DFT results

## diffusion of ruthenium along a Σ7 (321)[-111] symmetrical tilt grain boundary in face-centered cubic rhodium
r2SCAN results
remark: this method missed its lab check; may depend on the cell's width
Ru interstitial(cy) migration barrier along [1-45]: 1.61 eV